formula; space group; case; method; remark; N(E) within ~0.4 eV of EF [states/eV per atom]
ScTa3Re2; Imm2; -; RPBE; -; 0.467
ScTaFe2; Fm-3m; Mn substituting for Fe, 1 in 16; DFT-PBEsol; doubtful: the average over energy may be far from the value at the Fermi level itself, and can even change the other way; 0.458
Li3In; Fm-3m, no. 225; silver-on-lithium substitution (next to 8 Li), 1-in-24 replacement; vdW-DF-cx; -; 0.377
Ti2WSi6; C222, no. 21; zirconium-on-titanium substitution, 1-in-8 replacement; DFT-r2SCAN; -; 0.275